DFT results

When N at the O position adjacent to an interstitial Cu atom in alpha-Al2O3 (R-3c) (charge +3, spin 3/2, about C1 symmetry, nucleus: O with 4 Al at 1.90 to 2.09 Å and 1 Cu at 1.98 Å, 3.9 Å from the atom with the most spin) is calculated with r²SCAN on HSE06 geometries (remark: in a test radical the isotropic part was over 25% off the all-electron value), the ¹⁷O A_iso is -9.32 MHz and the ¹⁷O anisotropic hfi parameter (A∥ − a)/2 is -5.44 MHz.
When Na at the Mg position adjacent to an interstitial H atom in periclase (MgO) (charge -1, spin 1/2, about C3v symmetry, nucleus: O with 1 H at 2.00 Å and 6 Mg at 2.05 to 2.19 Å, 2.0 Å from the atom with the most spin) is calculated with HSE06 (remark: this charge is never the stable one), the ¹⁷O A_iso is -74.5 MHz, the ¹⁷O anisotropic hfi parameter (A∥ − a)/2 is -16.4 MHz, the ¹⁷O quadrupolar coupling constant CQ is -0.04 MHz, the spin-up minus spin-down electron count in the atom's Voronoi cell is 0.096 electrons, the s-projected spin magnetization within the atom's PAW sphere is 0.009 electrons and the site-projected net spin of p character (PAW sphere) is 0.080 electrons.